First-principles data

| compound | space group | case | functional | remark | result |
|---|---|---|---|---|---|
| non-crystalline InGaZnO4 carrying 6.9 OH per nm² of surface | - | F atom (in F4HOW; bonded to W; accepting an H bond from O; one of 4 alike) of the adsorbed product of the step O-WF5* + H2O → O-WF4(OH)* + HF (earlier: WF6 binds at O-H and loses F as HF), areal coverage of 0.86 per square nanometer | HSE06 ΔSCF on r2SCAN+rVV10 geometries | not checked against measurements; one small patch, and a learned potential made the glass; the surface is metastable, as it has a lower form; the product may have lower forms | F 1s XPS chemical shift referenced to the F atom bonded to W in the free WF6 molecule -3.50 eV |
| single gas-phase pair of neutral Nb and Mo atoms | - | zero of energy at infinitely separated atoms, lowest electronic state obtained | scalar-relativistic CCSD(T) | not checked against measurements; less sure, as one determinant describes the pair poorly | interatomic potential energy U(r) at r = 1.5 Å 7.042 eV; interatomic potential energy U(r) at r = 1.6 Å 1.137 eV; interatomic potential energy U(r) at r = 1.8 Å -3.500 eV |
| cubic GaP | - | Mg_{Ga}, q = -1, defect density 1×10²⁰ cm⁻³, without phonon-carrier scattering | PBEsol (partly with r2SCAN force constants) + T-matrix and Boltzmann transport | the same calculation in r2SCAN missed its lab check on dopants that give free carriers | mean phonon-defect scattering rate at 0.5 THz (mass perturbation only) 0.0046 ns⁻¹; mean phonon-defect scattering rate at 1 THz (mass perturbation only) 0.078 ns⁻¹; mean phonon-defect scattering rate at 1.5 THz (mass perturbation only) 0.45 ns⁻¹; mean phonon-defect scattering rate at 2 THz (mass perturbation only) 1.8 ns⁻¹; mean phonon-defect scattering rate at 3 THz (mass perturbation only) 22 ns⁻¹ |
| Ta2N | P-3m1 | randomly placed Ti atoms on Ta sites, 3.0 per 100 lattice sites, or 5% of the Ta sites | PBEsol | - | density 15.3 g/cm3; volume dilatation referred to a perfect lattice of as many sites (uncertain by no less than 0.5 percentage points) -0.5 % |
| Al4Ca | I4/mmm | off-center Cl on Al's site, Al 4e site | RPBE + defect scattering theory | not checked against measurements; a host atom left its site as it relaxed | direction-averaged residual resistivity per atomic percent in the dilute limit 27.8 μΩ cm per at.% |
| otherwise H-passivated Si(001)-2×1 surface with rebonded SB steps | - | reaction SiHCl3(g) → SiHCl2* + Cl* (dissociative adsorption) at two neighbouring rebonded atoms at a step's foot (bare Si and bare Si), A = 4.73 nm² per surface cell | HSE06-D3(BJ)//r2SCAN+rVV10 | r2SCAN+rVV10 missed its lab check on barriers; a barrierless path may exist; a lower path may exist | activation energy from the adsorbed state 0.34 eV; relative energy of the transition state (zero = separated reactants) -0.24 eV; activation energy of the reverse reaction 2.48 eV; maximum uphill energy along the reaction pathway, from any state to any later one 0.34 eV |
| undercoordinated Si atom with three O neighbours near the interface in model 2 of SiO2 on Si(001) | - | 2.6 Å into the amorphous SiO2 from interface 1, total charge 0, reaction: Si• + HF → Si-F + H | LC-ωPBE | one path at one site in one model; the released atom ends up bonded, not free; may include a change elsewhere in the stack; the reactants have a lower arrangement; not checked against measurements | initial-state energy relative to the isolated neutral dangling bond and gas-phase HF 0.47 eV |
| a-In–Ga–Zn–O with cation ratio In:Ga:Zn = 1:1:2 | - | Zn atom (bonded to 4 O; 3.41 Å from the defect) at an O vacancy holding two H (charge +2; as one H on metal and a hydroxyl; the missing O was bonded to 3 In and 1 Zn; nearest metals Zn at 1.9 Å, In at 2.0 Å, In at 2.3 Å, In at 2.9 Å and Zn at 3.7 Å) | LAK on r2SCAN geometries | such values missed their lab check; a learned potential made the glass | electric quadrupole interaction constant C_Q(⁶⁷Zn) -13.0 MHz |
| SiCl2/Mo(111) adsorption system | - | - | rev-vdW-DF2 | this method missed its lab check on binding energies; some starts fell apart, so it may be short-lived | ΔG_ads (harmonic approximation, 200 °C, 10 Pa) -2.13 eV; ΔG_ads (harmonic approximation, 300 °C, 10 Pa) -1.88 eV; ΔG_ads (harmonic approximation, 400 °C, 10 Pa) -1.63 eV |
| elementary step SiI3OH* + * → SiI3* + OH* on tetragonal WSi2(112) with Si termination | - | - | harmonic transition-state theory on rev-vdW-DF2 | this method missed its lab check on barriers; a lower path, on which other bonds change too, may exist; only an estimate, as no saddle converged; further bonds break past the saddle | 200 °C forward rate constant, log10(k/s⁻¹) 9.1; 300 °C forward rate constant, log10(k/s⁻¹) 9.7; 400 °C forward rate constant, log10(k/s⁻¹) 10.1; log10(k_rev/s⁻¹) at 300 °C, per site at unit coverages -2.5; log10 of the reactive sticking coefficient at 300 °C -1.7 |
| NTi | Fm-3m | free-standing 0.61 nm thick (111) film, 5 atomic planes thick, titanium outermost on each side | PBEsol on rescaled r2SCAN geometries | not checked against measurements | formation energy per atom relative to the bulk compound at 0 K (chemical potential of excess atoms taken from titanium metal) 0.379 eV/atom; 0 K surface excess energy per nominal area with a metallic Ti reservoir for off-stoichiometric atoms 1.98 J/m² |
| perovskite CaTiO3 | - | (111) film at 0% biaxial strain, space group Pnma | DD-PBE0 on r2SCAN+rVV10 geometries | not checked against measurements; its symmetry isn't settled | theoretical energy band gap 3.8 eV |